Calculated properties

Q: What does HSE06, as a correction to r²SCAN give for the (1 1 0) facet of gasparite-(La) (lanthanum orthoarsenate)?
A: The E_vac − EC (HSE06) is 2.11 eV.